compound; space group; experiment; theory; result
Ti6CO3N2; C2/m; -; r2SCAN meta-GGA; bulk modulus B 248 GPa
AgSb2TeSe3; R-3m; -; r²SCAN+rVV10; bulk modulus B 55 GPa
Sc2NiPd; P4/mmm; -; r2SCAN meta-GGA; "R(450 nm) 32 %; R(550 nm) 39 %; R(633 nm) 45 %; R(650 nm) 47 %"
CsSbO(OH)4; P-1; -; r2SCAN meta-GGA; "K/μ 2.66; longitudinal sound velocity v_L 3.16 km s⁻¹; transverse sound velocity 1.58 km s⁻¹; Debye sound velocity v_D 1.77 km s⁻¹; T_D 227 K; κ_min 0.65 W m-1 K-1"
Ba3CrHf2O9; C2/m; -; r²SCAN+U; "antiferromagnetic transition temperature 15 K; T_MFA 27 K; Weiss temperature -25 K; spin wave (SW) bandwidth W_SW 7.2 meV; maximum spin wave speed c_max 4.9 km s⁻¹; slowest spin-wave velocity v_sw 0.98 km s⁻¹"
PrPdCd; P-62m; -; r2SCAN meta-GGA; "L* 78; CIELAB a* 0.00; CIELAB b* (+ yellow, − blue) 8; metric chroma C*_ab 8"
C10H10Cl2N2Pd; C2/c; -; r²SCAN+rVV10; "shortest H–C distance 1.08 Å; shortest N–C distance 1.34 Å; shortest N–Pd distance 2.02 Å; shortest Pd–Cl distance 2.31 Å"
CuNi3Se8; C2/m; -; r2SCAN meta-GGA; "width of the hyperbolic region 0.00 eV; ⟨ε_2^inter⟩ (800–2500 nm) 40"
BaCuS3; P2_1; -; HSE06 hybrid DFT; calculated electronic band gap 0.00 eV
C14 HfAl2; -; -; r2SCAN meta-GGA; "average QTAIM charge of Hf 0.89 e; average QTAIM charge of Al -0.44 e"
FrCr3Se3; P6_3/m; -; r2SCAN meta-GGA; "shortest Cr–Se distance 2.54 Å; shortest Fr–Se distance 3.81 Å"
Hf3N4 (hafnium(IV) nitride); C2/m; Hf3N4 (cubic (c-Hf3N4), I-43d): bulk modulus 227 GPa; r2SCAN meta-GGA; "dE_g/dP -19.9 meV/GPa; calculated V(dE_g/dV) 4.13 eV; calculated direct-gap volume deformation potential a_V 4.45 eV; bulk modulus B 207 GPa"
chalcopyrite copper iron sulfide; -; -; r2SCAN meta-GGA; "principal EFG component V_zz at the Cu site 0.87 ×10²¹ V/m²; (V_xx − V_yy)/V_zz at the Cu site 0.00; modulus of the copper nuclear quadrupole coupling e²Qq/h 4.63 MHz; Cu NQR frequency ν_NQR (highest line) 2.32 MHz; principal EFG component V_zz at the Fe site 0.097 ×10²¹ V/m²; (V_xx − V_yy)/V_zz at the Fe site 0.00"
LaAgW2O8 (silver lanthanum tungstate); P-1; -; r²SCAN shifted to the HSE06 gap; "long-wavelength index of refraction 2.15; optical permittivity ε_opt 4.63; refractive index at 589 nm 2.22; birefringence Δn at long wavelengths 0.216; optical birefringence at 589 nm 0.253; Abbe number V_d 21"
TiTaMoCo; F-43m; -; r2SCAN meta-GGA; "shortest Ta–Co distance 2.69 Å; shortest Ti–Mo distance 2.69 Å"
MgTiRhZn; F-43m; -; r2SCAN meta-GGA; "Ti 3d partial density of states at the Fermi level per eV per Ti atom 1.79; Rh 4d partial density of states at the Fermi level per eV per Rh atom 0.38; Zn 3d partial density of states at the Fermi level per eV per Zn atom 0.027"
NiAg2Zn3; Cmmm; -; r2SCAN meta-GGA; "Ni 3d partial density of states at the Fermi level per eV per Ni atom 0.62; Ag 4d partial density of states at the Fermi level per eV per Ag atom 0.042; Zn 3d partial density of states at the Fermi level per eV per Zn atom 0.006"
Y6P2NS3; C2/m; -; r2SCAN meta-GGA; "average Bader volume of Y 14.9 Å^3; average Bader volume of P 28.8 Å^3; average Bader volume of N 18.9 Å^3; average Bader volume of S 27.6 Å^3"
C10H22N4O10; C2; -; r²SCAN+rVV10; "average QTAIM charge of C 0.69 e; average QTAIM charge of H 0.49 e; average QTAIM charge of O -1.28 e; average QTAIM charge of N -1.23 e"
TiW2Si6; C222; -; r2SCAN meta-GGA; "second-order elastic constant C44 158 GPa; second-order elastic constant C55 156 GPa; second-order elastic constant C66 162 GPa"
LaZn6Ga2; P4/mmm; -; r2SCAN meta-GGA; "interband ε_2 at 0.5 eV 45; interband ε_2 at 0.75 eV 45; interband ε_2 at 1 eV 45; interband ε_2 at 1.25 eV 44; interband ε_2 at 1.5 eV 40; interband ε_2 at 2 eV 33"
HfZrBiSb; P-3m1; -; r²SCAN+rVV10; "Hf 5d partial density of states at the Fermi level per eV per Hf atom 0.64; Zr 4d partial density of states at the Fermi level per eV per Zr atom 0.63; Bi 6s partial density of states at the Fermi level per eV per Bi atom 0.004; Bi 6p partial density of states at the Fermi level per eV per Bi atom 0.043; Sb 5s partial density of states at the Fermi level per eV per Sb atom 0.001; Sb 5p partial density of states at the Fermi level per eV per Sb atom 0.030"
Cu5V2O10; P2_1/c; -; r2SCAN meta-GGA; "Cu 3d orbital occupancy per atom 9.2; DOS-weighted average of E − E_VBM over occupied Cu 3d states -2.43 eV; V 3d orbital occupancy per atom 3.0; DOS-weighted average of E − E_VBM over occupied V 3d states -4.34 eV; O 2p orbital occupancy per atom 5.0; DOS-weighted average of E − E_VBM over occupied O 2p states -3.88 eV"
MgTiPd2Sb2; I-42d; -; r2SCAN meta-GGA; "energy above hull (E_hull) 0.0 meV per atom; atomization energy per atom 4.00 eV/atom; mass density 7.25 g/cm³; heat of formation with spin-orbit effects included -0.718 eV/atom"